First-principles data

* In4SeS5 (Pmmn): HSE06 with spin-orbit coupling where it matters, at 300 K density-of-states mass of the holes in HSE06 1.69 mₑ
* Ga2SiS (I-42d): HSE06 with spin-orbit coupling where it matters, at 300 K density-of-states mass of the holes in HSE06 2.42 mₑ
* chalcopyrite MgSnAs2 (I-42d): HSE06 density-of-states mass of the holes in HSE06 0.46 mₑ, complexity factor of the holes in HSE06 0.9, hole mass in HSE06, in the lightest direction 0.40 mₑ, hole mass in HSE06, in the heaviest direction 0.58 mₑ, least vertical distance from the holes' band to the next, near its edge, in HSE06 0.01 eV, assured complexity factor of the holes in HSE06 0.9
* monoclinic ScOF: HSE06 with spin-orbit coupling where it matters, at 300 K density-of-states mass of the holes in HSE06 8.03 mₑ
* gahnite (ZnAl2O4): HSE06 with spin-orbit coupling where it matters, at 300 K density-of-states mass of the holes in HSE06 8.29 mₑ
* BiSbSe3 (Pnma): HSE06 with spin-orbit coupling where it matters, at 300 K density-of-states mass of the holes in HSE06 2.79 mₑ
* Ag2CdSnSeS3 (Pc), carriers: holes: HSE06 with spin-orbit coupling where it matters, at 300 K density-of-states mass of the holes in HSE06 1.21 mₑ
* BeSe (P63/mmc): HSE06 with spin-orbit coupling where it matters, at 300 K density-of-states mass of the holes in HSE06 1.14 mₑ
* SrZn2O3 (Cmc21): HSE06 with spin-orbit coupling where it matters, at 300 K density-of-states mass of the holes in HSE06 2.64 mₑ
* BiGa2Te4 (P4/nnc): HSE06 with spin-orbit coupling where it matters, at 300 K density-of-states mass of the holes in HSE06 1.14 mₑ
* chalcopyrite MgSiP2 (I-42d): HSE06 with spin-orbit coupling where it matters, at 300 K density-of-states mass of the holes in HSE06 0.46 mₑ
* LiBS2 (I-42d): HSE06 with spin-orbit coupling where it matters, at 300 K density-of-states mass of the holes in HSE06 0.51 mₑ